Task: estimate the ωB97X-D3(BJ) result for gaseous SbF2Br⁺ (doublet, cation of: bromodifluoroantimony).
Answer: central atom–ligand distance d(Sb–F) 1.863 Å, internuclear separation R(Sb–Br) 2.769 Å, θ_min(Br–Sb–F) 83 deg, maximum Br-Sb-F angle 90 deg and fluorine–antimony–fluorine angle 95 deg

Task: estimate the ωB97X-D3(BJ) result for gaseous SbFCl⁻ (singlet, anion of: chlorofluoroantimony) (remark: a ground state's spin is unsure).
Answer: internuclear separation R(Sb–F) 1.988 Å, internuclear separation R(Sb–Cl) 2.444 Å and angle subtended at Sb by Cl and F 95 deg